Computed values

With r2SCAN+rVV10 on rev-vdW-DF2 geometries, we obtain for an ordered monolayer of the thiol C18H38S (R-SH → RS* + H*, R = octadecyl, H* on a surface anion) on bare anatase TiO2(101) (remark: this kind of calculation missed its lab check; at one density or more, not every molecule is bonded to the surface; at one density or more, protons moved, so the layer isn't quite the equation's product) a most stable coverage by energy per molecule (among 2.58, 3.45 and 5.17) of 2.58 molecules/nm².

With rev-vdW-DF2, we obtain for an ordered monolayer of the carboxylic acid C13H23F3O2 (R-COOH → RCOO* + ½ H2, R = 12,12,12-trifluorododecyl) on unmodified ruthenium (0001) (remark: this kind of calculation missed its lab check) a most stable coverage by energy per molecule (among 3.17, 3.97 and 4.54) of 4.54 molecules/nm².

With rev-vdW-DF2, we obtain for an ordered monolayer of the thiol C11H24S (R-SH → RS* + H*, R = undecyl, H* on a surface anion) on bare (111)-oriented Cu2O surface (remark: this kind of calculation missed its lab check; a non-stoichiometric surface may be more stable; at one density or more, the molecules pull a cation off the surface, and may etch it; at one density or more, includes a rearrangement of the surface) a preferred areal density based on per-molecule energy (3.23 versus 4.84) of 3.23 molecules/nm².

With r2SCAN+rVV10 on rev-vdW-DF2 geometries, we obtain for an ordered monolayer of the thiol C12H10S (R-SH → RS* + ½ H2, R = biphenyl-4-yl) on unmodified platinum (111) (remark: this kind of calculation missed its lab check) a most stable coverage by energy per molecule (among 3.75, 4.28 and 5) of 3.75 molecules/nm².

Calculations on an ordered monolayer of the phosphonic acid C2H7O3P (R-PO(OH)2 → RPO3H* + H*, R = ethyl, H* on a surface anion) on unmodified ZrO2(-111) in the monoclinic phase with r2SCAN+rVV10 on rev-vdW-DF2 geometries (remark: this kind of calculation missed its lab check; at one density or more, a proton has passed between the heads, so the equation gives their average form; at one density or more, protons moved, so the layer isn't quite the equation's product) yield a preferred areal density based on per-molecule energy (2.25 versus 4.51) of 2.25 molecules/nm².

Calculations on an ordered monolayer of the carboxylic acid C19H38O2 (R-COOH → RCOO* + ½ H2, R = octadecyl) on unmodified tungsten (110) with optB88-vdW on rev-vdW-DF2 geometries (remark: this kind of calculation missed its lab check; at one density or more, a carboxylate has bent over, and binds through its carbon too) yield a most stable coverage by energy per molecule (among 3.54, 4.04 and 4.72) of 3.54 molecules/nm².

With rev-vdW-DF2, we obtain for an ordered monolayer of the thiol C11H24OS (R-SH → RS* + H*, R = 11-hydroxyundecyl, H* on a surface anion) on unmodified HfO2(-111) in the monoclinic phase (remark: this kind of calculation missed its lab check; at one density or more, protons moved, so the layer isn't quite the equation's product) a preferred areal density based on per-molecule energy (2.29 versus 4.58) of 2.29 molecules/nm².

Calculations on an ordered monolayer of the thiol C6HF5S (R-SH → RS* + ½ H2, R = pentafluorophenyl) on unmodified copper (111) with rev-vdW-DF2 (remark: this kind of calculation missed its lab check; without the metal adatoms that real thiolates bind) yield a most stable coverage by energy per molecule (among 2.6, 3.04 and 3.64) of 3.04 molecules/nm².